Simulation summary

Ca2Au3InAl4 (space group P-4m2) / DFT (r2SCAN) / theoretical Eg^SOC: 0.00 eV
monoclinic K3Cu2HgCl9 (space group C2/m, no. 12) / r2SCAN+rVV10 / theoretical Eg^SOC: 0.00 eV
rhombohedral UB2C (space group R-3m, no. 166) / DFT (r2SCAN) / theoretical Eg^SOC: 0.00 eV [observed: band gap = 0 eV (β, rhombohedral, a metal, no gap)]
triclinic Ta3S5 (space group P1, no. 1) / hybrid DFT (HSE06) / theoretical Eg^SOC: 0.00 eV
Sr2PtGe (space group P21/m) / DFT (r2SCAN) / theoretical Eg^SOC: 0.00 eV
orthorhombic Ag2Te3 (space group Immm, no. 71) / r2SCAN+rVV10 / theoretical Eg^SOC: 0.00 eV
tetragonal Sc4RuIr (space group P4/mmm, no. 123) / DFT (r2SCAN) / theoretical Eg^SOC: 0.00 eV
tetragonal Cs3Te22 (space group I4/m, no. 87) / r2SCAN+rVV10 / theoretical Eg^SOC: 0.00 eV
hexagonal Zr6AlTe2 (space group P-62m, no. 189) / DFT (r2SCAN) / theoretical Eg^SOC: 0.00 eV
orthorhombic Ag2InSnSe4 (space group Pmn21, no. 31) / hybrid DFT (HSE06) / theoretical Eg^SOC: 0.00 eV
monoclinic BaSrCaAu2 (space group C2/m, no. 12) / DFT (r2SCAN) / theoretical Eg^SOC: 0.00 eV
orthorhombic Pd6Au5Bi (space group Immm, no. 71) / DFT (r2SCAN) / theoretical Eg^SOC: 0.00 eV
Ba2Ag3AuBi4 (space group P-4m2) / r2SCAN+rVV10 / theoretical Eg^SOC: 0.00 eV
rhombohedral MgSnTe2 (space group R-3m, no. 166) / hybrid DFT (HSE06) / theoretical Eg^SOC: 0.00 eV
orthorhombic CaPd6Bi6 (space group Immm, no. 71) / DFT (r2SCAN) / theoretical Eg^SOC: 0.00 eV
monoclinic PbMnO3 (lead manganite) (space group P2/c, no. 13) / r2SCAN+U+rVV10 / theoretical Eg^SOC: 0.00 eV